First-principles data

With DFT-r2SCAN, we obtain for an O atom (bonded to 1 In and 3 Zn; 3.31 Å from the defect) at an O vacancy (charge 0; the missing O was bonded to 2 In and 1 Ga; nearest metals Ga at 1.7 Å, In at 2.0 Å, In at 2.5 Å, Zn at 2.9 Å and In at 3.0 Å) in amorphous InGaZnO4 (cooled at 270 K/ps) (remark: not checked against measurements; a learned potential made the glass; with the core hole its sign may differ) an initial-state oxygen 1s core-electron binding energy minus its mean value in the film without defects of -0.12 eV and an initial-state O 1s core-level shift (CLS) from the same atom's binding energy in the pristine structure of 0.03 eV.